Calculated properties

crystal  symmetry  functional  remark  magnetic moment [μB per atom]
Ba5(BO3)3Br  C222_1, #20  PBE0  -  0.00
erbium tantalum oxide ErTaO4  P2/c, #13  r2SCAN  4f moments left out  0.00
lithium nickel oxide Li5NiO4  Aea2, #41  r²SCAN+U  -  0.00
Ca2PdGa3  Cm  r2SCAN  -  0.00